Calculations on the Ga_Si defect coordinated to 2 Ge and 2 Si at site 2 in plane 3 of Si₀.₅Ge₀.₅/a-Ti₀.₅₀(Si,Ge)0.50 junction sample 12 with r²SCAN (unrelaxed) yield a segregation energy from the bulk of -0.0698 eV and a shift of the electron barrier of 0.587 eV. With DFT-r2SCAN, we obtain for the Rh Σ11(113) GB with Cl substituted at its most open site a segregation energy per defect of -1.64 eV, a boundary energy of -1.68 J/m², an excess volume of 2.89 Å and a specific resistance of 1.401 fΩ m². With kinetic Monte Carlo on PET-MAD (a learned potential), we obtain for oxygen on a monolayer of Ru on Pt(111), after 10 L of O2 at 450 K an oxygen coverage of 0.73 ML. Calculations on the oxygen diffusion step along O–Si(IV)–O at the interface between (001) silicon and SiO₂ (model B, around site no. 16, with Si–O–Si angles of 143° and 152°) under a strain of +2.0% with total charge +1 with PET-MAD (a learned potential) yield a formation energy relative to the atom in crystalline Si and a host with the same charge of 4.32 eV and a migration barrier of 0.574 eV.